Computed values

(01-12) rhombohedral HfBa4O6 surface (R-3c, rhombohedral), O termination above 2 Ba, O, O, Ba and O, from the bulk band edges; HSE06; electron affinity: -1.07 eV
(010) β-NaFeO2-type CdGeN2 surface, N termination above CdGe, from the bulk band edges; HSE06; electron affinity: 4.33 eV
(010) orthorhombic HoTeO3Cl surface (Pnma, orthorhombic), O termination above HoTeOCl, from the bulk band edges; HSE06 (remark: 4f levels left out); electron affinity: 2.87 eV
(001) orthorhombic AuLaBaTe3 surface (Cmcm, orthorhombic), half a layer of BaAuTe termination above Te, from the bulk band edges; r2SCAN+rVV10; electron affinity: 3.61 eV
(10-10) trigonal TiBiSbO6 surface (P-31c, trigonal), half a layer of Bi2O4 termination above TiSb, from the bulk band edges; HSE06; electron affinity: 3.39 eV
(011) monoclinic CdC6O4Cl2·3H2O surface (C2/c, monoclinic), O (out of OH) termination above H (out of OH) and Cl, from the bulk band edges; r2SCAN+rVV10; electron affinity: 5.22 eV
(110) monoclinic AlGaCu2Se2S2 surface (C2, monoclinic), Se termination above Al, from the bulk band edges; HSE06; electron affinity: 3.68 eV
(010) double perovskite IrLa2NaO6 surface, O termination above O and La, from the bulk band edges; HSE06; electron affinity: 3.80 eV
In2SnTe (I-42d), (001) surface, ending in half a plane of In over SnTe, from the bulk band edges; r2SCAN+rVV10; electron affinity: 4.33 eV
(10-13) trigonal PtP2O6F2 surface (P-3, trigonal), F termination above half a layer of O, P (out of PtP2), half a layer of O, F, O, half a layer of O, PtP (out of PtP2), half a layer of O, F, O, O and 2 O, from the bulk band edges; HSE06; electron affinity: 4.44 eV
(100) double perovskite BiNaCs2F6 surface, Cs2F2 termination above NaBiF4, from the bulk band edges; r2SCAN; electron affinity: -0.06 eV
(11-20) hexagonal LaPO4 surface (P6222, hexagonal), half a layer of O termination above half a layer of O, half a layer of La2P2, half a layer of O, 2 O, half a layer of O and LaP, from the bulk band edges; r2SCAN; electron affinity: 2.01 eV